DFT results

We ran rev-vdW-DF2//r2SCAN+rVV10 on the etch step (*Ge)2GeF2 + HF(g) + HF(g) → (*Ge)GeF3 + *GeH + HF(g) (HF breaking the Ge-Ge back bond, with a second HF as the proton's relay; once the site has reacted with 1 HF) on H-Ge(100) surface (2×1, 1 H on each dimer atom) (computational cell spanning 1.28 nm² in the surface plane) (remark: not checked against measurements) and found that its co-adsorption energy of the two reactant molecules (negative if bound) is -0.87 eV, its ΣE(isolated products) − ΣE(isolated reactants) is 0.00 eV, its energy change on forming the adsorbed products from the separated reactants is -0.27 eV and its desorption energy of the gas-phase product is 0.27 eV.

When the etch step (*O)2Si(OH)2 + HF(g) + NH3(g) → (*O)SiF(OH)2 + *OH + NH3(g) (HF breaking the Si-O back bond, with NH3 as the proton's relay) on amorphous SiO<sub>2</sub> slab with an areal density of 4.1 OH per nm² (initial d(Si–O) = 1.60, 1.63, 1.64, 1.64 Å at one Si site, 1.45 nm² supercell) is calculated with RPBE//r2SCAN+rVV10 (remark: not checked against measurements; a proton is already shared or passed in the adsorbed state; one patch of a glass that a learned potential made; one site of one small amorphous model; the surface is metastable, as it has a lower form), the co-adsorption energy of both molecules before reaction (negative if bound) is -1.20 eV.

We ran RPBE//r2SCAN+rVV10 on the etch step *Al + *NH + HF(g) + NH3(g) → *Al-F + *NH-H + NH3(g) (HF splitting its H-F bond over Al and NH, with NH3 as the proton's relay) on AlN(10-10), with one NH2 on each top Al and one H on each top N (0.93 nm² cell) (remark: not checked against measurements) and found that its co-adsorption energy of the two reactant molecules (negative if bound) is -0.37 eV.

We ran ωB97M-V//r2SCAN+rVV10 on the reaction N-SiH2Cl* + NH3 + NH3 → N-SiH2(NH2)* + NH3·HCl (co-reactant's ligand exchange; following N-H* + SiH2Cl2 → N-SiH2Cl* + HCl; the grafted Si is bonded to one NH of the surface) on β-Si<sub>3</sub>N<sub>4</sub>(0001) terminated with 6.0 NH<sub>2</sub> and 6.0 NH groups per nm² (cell cross-section 1.50 nm² parallel to the surface) (remark: not checked against measurements) and found that its co-adsorption energy of both molecules before reaction, negative if bound is -0.62 eV and its pre-desorption reaction energy, from separated reactants to adsorbed products is -0.47 eV.